At the DFT-LDA level, Ga3Al3Hg2Fe [#189] (remark: doubtful: it includes the strain energy of another functional's geometry) shows an E_form of -0.07 eV atom⁻¹.

At the HSE06 hybrid DFT level, NiPd5In4 [C2/m] shows an E_form of -0.43 eV atom⁻¹.

At the r2SCAN meta-GGA level, Mn2Se3 [#148] (remark: doubtful: it includes the strain energy of another functional's geometry) shows an E_form of -0.57 eV atom⁻¹.

At the r²SCAN+D3(BJ)-ATM level, Cu5Ta [#65] shows an E_form of 0.17 eV atom⁻¹.

According to rev-vdW-DF2, NbSn3S2Se6 [P3m1] has an E_form of -0.48 eV atom⁻¹.

At the optB88-vdW level, ZnCdTl2F6 [#225] shows an E_form of -2.29 eV atom⁻¹.

According to DFT (PBEsol), Co4MoTa [#164] has an E_form of -0.15 eV atom⁻¹.

According to DFT (PBEsol), ordered CaI1.5Br0.5 [#164] has an E_form of -1.65 eV atom⁻¹.